Simulation summary

With r2SCAN+rVV10+SOC, we obtain for tetragonal LaRhPb$_{3}$ in I4mm a volume per atom of 27 Å³ per atom.

With DFT (r2SCAN), we obtain for LuSc3S3O4 in Amm2 a volume per atom of 15 Å³ per atom.